indium(III) phosphide, boron–hydrogen defect pair (B_In–H_i), charge 0, spin 1/2, about C3v symmetry, nucleus: In with 4 P at 2.54 to 2.55 Å, 2.54 Å from the atom with the most spin, mean of 3 alike
functional: PBEsol on HSE06 geometries
remark: this charge is never the stable one; the isotropic part lacks core polarization
isotropic hyperfine coupling constant a_iso for ¹¹⁵In: -55.3 MHz
¹¹⁵In dipolar hyperfine coupling T (A∥ = A_iso + 2T): -0.93 MHz

bixbyite indium sesquioxide in Ia-3, #206, aluminum–magnesium defect pair (Al_In–Mg_In), charge 0, spin 1/2, on the In site with 6 O at a mean 2.18 Å and the In site with 6 O at a mean 2.19 Å, about C1 symmetry, nucleus: In with 6 O at 2.10 to 2.26 Å, 3.93 Å from the atom with the most spin
functional: PBEsol on HSE06 geometries
remark: a lower, rearranged state exists; the isotropic part lacks core polarization
isotropic hyperfine coupling constant a_iso for ¹¹⁵In: -40.0 MHz
¹¹⁵In dipolar hyperfine coupling T (A∥ = A_iso + 2T): 0.44 MHz